Calculated properties

Within LDA, tantalum ditelluride [No. 186] is found to have a D(E) averaged from about 0.4 eV below to about 0.4 eV above E_F of 0.690 states/eV per atom.